Calculated properties

Within DFT-PBEsol, NbTaMo7 in Fmm2 is found to have a density of states within about 0.4 eV of the Fermi level of 0.533 states/eV per atom, a shear modulus (Hill average) of 116.5 GPa, a Young's modulus (Hill average) of 304.1 GPa, a highest zone-centre vibration of the computed cell of 271.9 cm⁻¹, an energy of mixing from NbMo8 and NbTa8 in the I4/mmm structure of -43.92 meV/atom and a Poisson's ratio (Hill average) of 0.306. K2NaCrF6 in Fm-3m, cubic was studied in DFT-PBEsol, where its formation energy equals -2.82 eV/atom. The neutral Zr vacancy (site 3 of 3) in Zr3TiAs4 in P3m1, trigonal (32-atom cell, from the pure elements) was studied in DFT-PBEsol, where its formation energy equals 3.27 eV. Within rVV10, the neutral I vacancy (site 4 of 4) in TeI4 in P-1, triclinic (30-atom cell) is found to have a net spin moment of the cell of 1 μB and a largest spin moment on one atom of 0.289 μB. The (11-20) face of Li4BaAs2 in R-3m, rhombohedral (11.1 Å film) was studied in DFT-HSE06, where its mean distance to the nearest neighbour equals 2.634 Å, its distance between the film's outermost nuclei equals 8.949 Å and its shortest distance between two atoms equals 2.422 Å. HfPdGe in P63mc, hexagonal was studied in DFT-HSE06, where its density of states within about 0.4 eV of the Fermi level equals 0.205 states/eV per atom. Measurements on Ag (Fm-3m) find a mean surface energy of 1.14 J/m² (crystal-vapour). Within DFT-PBEsol, the (10-11) face of hcp Ag (6.6 Å film) is found to have a surface energy of 1.08 J/m2. Bi substituting for Mg (site 1 of 3) in wadsleyite (Mg2SiO4) in Imma (1 in 8) was studied in DFT (LDA), where its net spin moment of the cell equals 1.001 μB and its largest spin moment on one atom equals 0.452 μB. A neutral C vacancy (next to 6 W) in Ti2W2C3 in R3m (28-atom cell, from the pure elements) was studied in DFT-HSE06 (remark: doubtful: it includes the strain energy of another functional's geometry), where its formation energy equals -0.80 eV. Within DFT-r2SCAN, the neutral Ba vacancy in BaCuSn in P63/mmc, hexagonal (24-atom cell) is found to have a density of states within about 0.4 eV of the Fermi level of 0.771 states/eV per atom. Within DFT-r2SCAN, Mn replacing Ni in Heusler LiNi2Ge (1 in 16) is found to have a density of states within about 0.4 eV of the Fermi level of 0.518 states/eV per atom, a spin polarisation near the Fermi level of -8.38 %, a net spin moment of the cell of 6.008 μB and a largest spin moment on one atom of 3.705 μB. Neutral N in an interstitial position in TiTaAl4 in Cmcm, orthorhombic (36-atom cell, from the pure elements) was studied in PET-MAD-S 1.6 (machine-learned potential), where its formation energy equals -0.76 eV. Within HISS, a neutral Co vacancy in WMoIr3Co3 in P-6m2 (24-atom cell) (remark: doubtful) is found to have a net spin moment of the cell of 12.87 μB. Within DFT-HSE06, the (1 1 0) face of Fe5WSi4 in P4/mmm, tetragonal (3.8 Å film) (remark: doubtful) is found to have a work function of 4.43 eV. The (10-10) face of Au3Ag3Al2 in P-62m, hexagonal (6.3 Å film) was studied in DFT-r2SCAN, where its density of states within about 0.2 eV of the Fermi level equals 0.301 states/eV per atom. Ir substituting for Mg in akimotoite (MgSiO3) in R-3 (1 in 14) was studied in AK13 (remark: doubtful: differences from other cells or methods may come from unequal k-meshes, smearings or other settings), where its largest spin moment on one atom equals 0.826 μB. Within r2SCAN+D3(BJ), the (0 1 0) face of K2PdF3Br in Amm2, orthorhombic (14.8 Å film) is found to have an electron affinity of 3.86 eV. The (1 0 0) face of Ti2Te in C2/m, monoclinic (14.1 Å film) was studied in vdW-DF-C09, where its work function equals 3.71 eV. Ru replacing Ge (next to 3 Co and 6 Ti) in TiCoGe in P31m, trigonal (1 in 9) was studied in MACE-MPA-0 (machine-learned potential) (remark: doubtful), where its substitution energy equals 1.72 eV. Within DFT-r2SCAN, the (1 1 0) face of monoclinic Pt3Si (9.1 Å film) is found to have a density of states within about 0.2 eV of the Fermi level of 0.556 states/eV per atom. The (0 0 1) face of MnRhP in Pnma, orthorhombic (14.0 Å film) was studied in DFT-HSE06 (remark: doubtful: it includes the strain energy of another functional's geometry), where its surface energy equals 1.39 J/m2. Sc4Rh2CoPd in C2/m, monoclinic was studied in DFT-r2SCAN, where its volume equals 16.6 Å³/atom. Within DFT-HSE06, the (11-20) face of MgHg2Zn2Te5 in R3m, rhombohedral (6.7 Å film) is found to have a theoretical band gap of 2.05 eV. N replacing O (site 2 of 2) in a sheet of ScOI (1 in 8) was studied in DFT-r2SCAN, where its lattice constant a equals 3.814 Å, its lattice constant b equals 7.311 Å, its height between the outermost atoms equals 6.593 Å, its mean distance from the doped site to its 4 nearest neighbours equals 2.053 Å and its change in area per atom equals -0.227 %. Within DFT-PBEsol, P replacing S (3-fold site) in a sheet of Pd3V2S8 (3.12% P) is found to have a height between the outermost atoms of 7.970 Å and a change in area per atom of 0.422 %. The (100) surface of Ba2SrS3 in Immm (11.0 Å film) was studied in DFT-HSE06, where its electron affinity equals 1.64 eV. Within DFT-PBEsol, Mn substituting for Rh in NbRh in P4/mmm (1 in 16) (remark: doubtful) is found to have a net spin moment of the cell of 2.368 μB. Within SevenNet-l3i5 (machine-learned potential), YPt2GaGe in P4/nmm, tetragonal (remark: doubtful: it relaxed to a cell whose proportions differ from the given one's by over 8%) is found to have a lowest optical phonon at the zone centre (negative if imaginary) of 39.45 cm⁻¹. SrCuGaN in P4/nmm was studied in DFT-r2SCAN, where its volume equals 17.2 Å³/atom. The (0 1 0) face of WRh2Co in Ama2, orthorhombic (9.2 Å film) was studied in DFT-HSE06 (remark: doubtful), where its largest spin moment on one atom equals 1.993 μB. Se replacing Mo in cubic perovskite BaMoO3 in Pm-3m, cubic (12.5% Se) was studied in DFT-PBEsol, where its density of states within about 0.4 eV of the Fermi level equals 0.349 states/eV per atom. Within MACE-MPA-0 (machine-learned potential), IrIn2O6 in Pnnm, orthorhombic is found to have a shear modulus (Hill average) of 30.24 GPa, a Young's modulus (Hill average) of 80.81 GPa, a Poisson's ratio (Hill average) of 0.336, a longitudinal speed of sound in a polycrystal of 4.200 km/s, a transverse speed of sound in a polycrystal of 2.087 km/s and an elastic Debye temperature of 291.0 K.